First-principles data

We ran DFT-r2SCAN on the (10-17) surface of BaAcTe2 (R-3m) and found that its work function is 2.55 eV.
We ran DFT-PBE on the (221) surface plane of cubic CeTh3 (Pm-3m) and found that its work function is 3.23 eV.
We ran DFT-PBE on the (110) surface of CsCl-type LaTl (Pm-3m) and found that its work function is 3.08 eV.
We ran DFT-PBE on the (001) surface plane of B33 HfPt (Cmcm) and found that its work function is 4.10 eV.
We ran r2SCAN+rVV10 on the (111) surface plane of cubic PdBi2 (Fm-3m) and found that its work function is 4.29 eV.
When the (010) surface plane of orthorhombic AcOs (Cmcm) is calculated with DFT-PBE, the work function is 2.52 eV.
When the (110) surface plane of cubic Pt2Al (Fm-3m) is calculated with DFT-PBE, the work function is 5.00 eV.
When the (100) surface plane of cubic TiP (Fm-3m) is calculated with DFT-r2SCAN, the work function is 4.16 eV.